Simulation summary

crystal, symmetry, system, theory, remark, result
(110)-oriented CrTaC2 surface, P4/mmm, 6.5 Å film, HSE, doubtful: it includes the strain energy of another functional's geometry, surface energy per unit area 2.07 J/m2
Rb2PdF2Cl2, Pmm2, "neutral Cl interstitial (Cl_{i}), 28-atom cell", DD-r²SCANH, doubtful, theoretical largest eigenvalue gap in the neighborhood of the Fermi level 2.963 eV